Crystal  Case  Functional  Remark  Binding energy (positive if bound) relative to interstitial H 4.3 Å into the β-Ga2O3 (Fermi level at the VBM of β-Ga2O3) [eV]  Binding energy (positive if bound) relative to interstitial H 4.3 Å into the β-Ga2O3 (Fermi level at mid-gap of β-Ga2O3) [eV]  Binding energy (positive if bound) relative to interstitial H 4.3 Å into the β-Ga2O3 (Fermi level at the CBM of β-Ga2O3) [eV]
Mg on Ga's site with added H near the interface of amorphous Al2O3 on β-Ga2O3(-201)  2.2 Å into the β-Ga2O3 from interface 1  DFT-r2SCAN  one site in one model; its depth differs with its charge; not checked against measurements  0.64  0.64  0.64